At the RPBE//r2SCAN+rVV10 level, the reaction WCl5 → WCl4* + Cl* on clean TiN (100) facet (simulation cell cross-section 1.16 nm²) (remark: r2SCAN+rVV10 missed its lab check on barriers) shows an energy barrier with respect to the adsorbed state of 0.94 eV and a transition-state energy relative to the separated reactants of -2.28 eV.
At the rev-vdW-DF2//r2SCAN+rVV10 level, the reaction H* + H* → H2(g) (recombinative desorption) at neighbouring atoms of two dimers in one row (Si-H and Si-H) on otherwise clean Si(001)-2×1 in which one Sb atom replaces the first atom's dimer partner (periodic surface cell, 2.36 nm²) (remark: not checked against measurements; a bare dimer is flat rather than buckled in some state) shows an overall reaction energy, products separated of 1.86 eV, a ΔE_rxn (adsorbed products, before desorption) of 1.99 eV and an E_des (product) of -0.13 eV.
According to r2SCAN+rVV10, polar orthorhombic (Pca21) Hf0.5Zr0.5O2 with Y on 6.25% of the cation sites and compensating vacancies on 1.56% of the O sites ((111) epitaxial film, biaxial strain of 0%, alloy modelled by one Hf15Zr15Y2O63 SQS, spatially uniform switching via a tetragonal structure) has an average displacement of the anions with respect to the cations of 0.535 angstrom and an effective charge of an anion over its travel of -1.96 e.
According to r2SCAN+rVV10, SiCl4 adsorbed on bare cubic TaN(100), distorted (coverage 0.65 per nm², intact) (remark: partly dissociated, with a bond stretched by over 18%; the thin slab distorts; the surface is metastable, as it has a lower form; at best metastable, as a reacted form is lower in r2SCAN+rVV10) has a shortest bond from adsorbate Si to surface Ta of 2.80 angstrom, a shortest bond from adsorbate Cl to surface Ta of 2.50 angstrom and a largest adsorption-induced change in Si-Cl bond length of 0.475 angstrom.